Compound & Space group & System & Functional & Result \\
\hline
tetragonal SrCuBi & No. 129 & - & OFR2 & D(E) averaged from about 0.4 eV below to about 0.4 eV above E_F 0.155 states/eV per atom \\
orthorhombic Y2AgNi3Ge4 & No. 21 & La on the Y site (La(Y)), 1 in every 6 substituted & GGA-PBEsol & D(E) averaged from about 0.4 eV below to about 0.4 eV above E_F 0.491 states/eV per atom \\
monoclinic Sn5Ge4Si & No. 5 & Pb on the Sn site (Pb(Sn)) (site 4 of 5), 1 in every 15 substituted & r²SCAN & D(E) averaged from about 0.4 eV below to about 0.4 eV above E_F 0.078 states/eV per atom \\
(101) tetragonal Zr2Ge surface & No. 140 & 10.4 Å thick film & HSE06 & workfunction 3.37 eV \\